First-principles data

TiSi(010) [Cmmm], thickness t = 12.5 Å | LDA (remark: doubtful: it includes the strain energy of another functional's geometry) | surface energy σ 1.5 J m-2
LiZrTa(10-10) [P63/mmc], thickness t = 16.5 Å | GGA-PBE | mean nearest-neighbour (NN) spacing 2.692 Å | height difference between the highest and lowest nuclei in the film 16.02 Å | smallest interatomic separation 2.543 Å
CdSnSi2O7 [C2] | MACE-MPA-0 (machine-learned potential) | Voigt–Reuss–Hill shear modulus 60.36 GPa | Hill-averaged Young's modulus 159.1 GPa | highest phonon frequency at q = 0 for the cell used in the calculation 1027 cm⁻¹
ordered Ga0.875Al0.125As [Pm], neutral As antisite on the Ga site (As_Ga) (site 5 of 5), 32-atom supercell, elemental reference states | GGA-PBEsol | defect formation enthalpy ΔH_f 1.9 eV
TiBr3Cl [P2] | HSE06 (remark: doubtful: it includes the strain energy of another functional's geometry) | energy relative to the composition-weighted average of TiCl4 and TiBr4 in their P2/c forms 2.491 meV atom⁻¹
HgMnO3 [Pm-3m], neutral Hg antisite on the Mn site (Hg_Mn), periodic cell with 40 atoms | r²SCAN | total spin magnetic moment of the cell 21.79 Bohr magnetons | maximum atom-resolved spin moment 2.423 Bohr magnetons
GeSc2Se2Te2 [Imm2], (100) surface, 8.5 Å film | PW91 | VBM depth below vacuum 4.7 eV
SrAgAs [P63/mmc], neutral H interstitial (H_i), periodic cell with 24 atoms | r²SCAN | max. displacement of host atoms 0.291 Å
B11 TiCu, neutral missing Ti atom (V_Ti), periodic cell with 32 atoms | GGA-PBE | DOS near E_F (about ±0.4 eV) 0.732 states/eV per atom
NbV2WSi8 [Pmmm], Mn replacing vanadium (Mn_V), 1/4 substitution | PW91 | DOS near E_F (about ±0.4 eV) 0.339 states/eV per atom
CaAu2Cd [Fm-3m], Li replacing Au (Li_Au), 1/16 substitution | r²SCAN | DOS near E_F (about ±0.4 eV) 0.366 states/eV per atom
SnGeBi4Te8 [Cm], two-dimensional (2D) nanosheet, 2-layer slab | r2SCAN+D3(BJ) | cleaving energy 0.4 J m-2
ordered CdS0.75Te0.25 [P3m1], Cl replacing S (Cl_S) (site 2 of 3), 1/12 substitution | WC (remark: doubtful: it includes the strain energy of another functional's geometry) | substitutional energy 0.6 eV
Cs4HfZrI7Br5 [P1] | GGA-PBEsol | energy relative to the composition-weighted average of Cs4HfZrI12 and Cs4HfZrBr12 in their R-3m forms 5.705 meV atom⁻¹
TaMo7N8 [P3m1], neutral missing Mo atom (V_Mo) (site 3 of 3), 32-atom supercell, elemental reference states | revPBE (remark: doubtful: it includes the strain energy of another functional's geometry) | defect formation enthalpy ΔH_f 0.7 eV
SnGeSeTe(11-20) [R3m], thickness t = 6.3 Å | LDA | surface energy σ 0.5 J m-2
CdHgBeTe3 [P3m1], (11-20) surface, 8.9 Å film | GGA-PBE | VBM depth below vacuum 5.2 eV
Ag [Fm-3m], Zn at a substitutional site (Zn_Ag), 1/27 substitution | r²SCAN (remark: doubtful) | DOS near E_F (about ±0.4 eV) 0.305 states/eV per atom
AuLiZn2 [Fm-3m], neutral Au antisite on the Zn site (Au_Zn), periodic cell with 32 atoms | GGA-PBE | mean outward displacement of first-shell atoms from the defect site 0.043 Å | max. displacement of host atoms 0.100 Å
Co4HfZrSiGe3 [Amm2] | GGA-PBE | ΔE_f -0.5 eV/atom
Cs3La3Si2I4 [Cc], Hf replacing La (Hf_La) (site 1 of 3), 1/6 substitution | GGA-PBE | substitutional energy 2.3 eV
rocksalt ZrN | GGA-PBE | DOS near E_F (about ±0.4 eV) 0.325 states/eV per atom
In2AlAs3 [P3m1] | GGA-PBE | mean atomic volume 27 Å³/atom
Mg6CuSb [Amm2], neutral Cu antisite on the Sb site (Cu_Sb), periodic cell with 32 atoms | GGA-PBEsol | DOS near E_F (about ±0.4 eV) 0.370 states/eV per atom
ordered AlP0.75As0.25 [I212121] | GGA-PBE | ΔE_f -0.6 eV/atom
antifluorite Li2S [Fm-3m], (110) surface, 6.0 Å film | GGA-PBE | VBM depth below vacuum 5.3 eV
HfZrN2O [Cm], neutral missing N atom (V_N) (site 4 of 6), periodic cell with 30 atoms | r²SCAN | mean outward displacement of first-shell atoms from the defect site 0.053 Å | max. displacement of host atoms 0.092 Å
BiSbTe3, neutral Te vacancy (next to 1 Bi and 2 Sb) in a sheet, 20-atom cell | GGA-PBEsol | thickness t measured between outermost atomic centres 7.377 Å | mean outward displacement of first-shell atoms from the defect site -0.054 Å | max. displacement of host atoms 0.117 Å
TaWMo(010) [Fmm2], thickness t = 9.2 Å | GGA-PBE | DOS near E_F (about ±0.2 eV) 0.738 states/eV per atom
MnFe3 [C2/m], (010) surface, 7.2 Å film | LDA (remark: doubtful) | DOS near E_F (about ±0.2 eV) 1.693 states/eV per atom
MgSnO2 [P21/m] | GGA-PBEsol | mean atomic volume 16 Å³/atom
ordered Zn0.75Cd0.25Te [P63mc] | GGA-PBEsol | energy relative to the composition-weighted average of CdTe and ZnTe in their P63mc forms 6.250 meV atom⁻¹